Simulation summary

With HSE06, we obtain for interstitial Cr in alpha-AlF3 [R-3c] (remark: the guest may have taken a host atom's site) a shortest Cr–F bond length, q = +3 of 1.83 angstrom, a shortest Cr–F bond length, q = -1 of 2.05 angstrom and a shortest Cr–F bond length, q = -2 of 2.06 angstrom. With DD-RSH-CAM, we obtain for a chromium dopant on a magnesium site in rutile magnesium difluoride [#136] (remark: this charge state isn't settled) a shortest Cr–F bond length, q = -1 of 2.20 angstrom and a Cr dopant offset from the lattice site at q = -1 of 0.00 angstrom.